At the HISS level, Si on Hf's site near the interface of monoclinic HfO2(001) on amorphous SiO2 (3.9 Å into the monoclinic HfO2 from interface 1, at a site bonded to 7 O) (remark: one site in one model; a metastable level in HSE06; includes a wider rearrangement of the stack; involves a charge at which the stack's own anions bond to each other; the same calculation in HSE06 missed its lab check) shows a Fermi level above the monoclinic HfO2 VBM at which charge states +2 and +1 have equal formation energy of 2.24 eV.